Computed values

According to HISS, nitrogen in an interstitial position (N(i)) in β-Ga2O3 in C2/m, #12 (overall spin moment 1 μB when the defect charge is 0, 0 μB when it is -1, metastable arrangement when it is -1) (remark: such values missed their lab check) has a vertical optical ionization energy, electron to the conduction band, initial charge state -1 of 2.38 eV. At the LC-ωPBE-D3(BJ)/SMD//B3LYP-D4 level, the formation of SiF(OH)3 and Zr(OH)4 from HF and Zr(OH)3(OSi(OH)3) in an aqueous medium (pure water as a continuum only, non-dissociated solutes at 1 mol/L) (remark: checked against only a few measurements; the continuum hydrates HF too weakly) shows a Gibbs free energy of reaction at 25 °C of -18.1 kJ/mol.